Calculated properties

At the DFT-PBEsol level, monoclinic AgAl3 (C2/c) shows a volume per atom of 16.3 Å^3/atom.
According to DFT (LDA), tetragonal Ti5AgAl4 (P4/mmm) has a volume per atom of 15.4 Å^3/atom.